Simulation summary

compound & space group & theory & zz component of the K electric-field-gradient tensor in its principal axis system [×10²¹ V/m²] & potassium electric field gradient (EFG) asymmetry parameter & size of the K NMR quadrupolar coupling C$_{Q}$ [MHz] & highest nuclear quadrupole resonance frequency of potassium [MHz] & zz component of the F electric-field-gradient tensor in its principal axis system [×10²¹ V/m²] & fluorine electric field gradient (EFG) asymmetry parameter \\
\hline
potassium hexafluoroiridate(IV) (K$_{2}$IrF$_{6}$) & P$\bar{3}$m1, #164 & DFT-r2SCAN & -0.22 & 0.00 & 0.327 & 0.164 & 16.6 & 0.19 \\